Computed values

According to B2GP-PLYP-D3(BJ)//ωB97X-D3(BJ), the gas-phase dissociative electron attachment e⁻ + HNsBu2 → NsBu2⁻ + H (parent molecule: di-sec-butylamine) (remark: not checked against measurements) has a thermochemical threshold energy at 0 K of 3.02 eV.

At the ωB97M-V//ωB97X-D3(BJ) level, the gas-phase dissociative electron attachment e⁻ + MgH(OiPr) → MgH + OiPr⁻ (remark: not checked against measurements) shows a thermochemical threshold energy at 0 K of 2.51 eV.

According to B2GP-PLYP-D3(BJ)//ωB97X-D3(BJ), dissociative ionization of gaseous SiH₂F into SiHF + H⁺ + 2 e⁻ by electron impact (remark: not checked against measurements) has a thermochemical threshold energy at 0 K of 16.06 eV.

According to CCSD(T)//ωB97X-D3(BJ), the gas-phase ion-pair formation e⁻ + Bi(vinyl) → Bi⁺ + C2H3⁻ + e⁻ (remark: not checked against measurements; an atom's spin-orbit lowering may be too small) has a thermochemical threshold energy at 0 K of 8.66 eV.

At the PBE0-D3(BJ)//ωB97X-D3(BJ) level, the dissociative (e,2e) ionization of gas-phase Rh(CO)(NO) to NO⁺ and neutral Rh(CO) (remark: not checked against measurements) shows a thermochemical threshold energy at 0 K of 11.87 eV.

At the B2GP-PLYP-D3(BJ)//ωB97X-D3(BJ) level, the gas-phase dissociative ionization e⁻ + BMe3(OH2) → BMe2(OH2)⁺ + CH3 + 2 e⁻ (remark: not checked against measurements) shows a thermochemical threshold energy at 0 K of 8.74 eV.

At the B2GP-PLYP-D3(BJ)//ωB97X-D3(BJ) level, the AlI⁻ + I dissociation channel of electron attachment to an isolated AlI₂ molecule (remark: not checked against measurements) shows a thermochemical threshold energy at 0 K of 1.28 eV.

According to PBE0-D3(BJ)//ωB97X-D3(BJ), the gas-phase dissociative ionization e⁻ + ZrCp2 → ZrCp⁺ + Cp + 2 e⁻ (remark: not checked against measurements) has a thermochemical threshold energy at 0 K of 10.20 eV.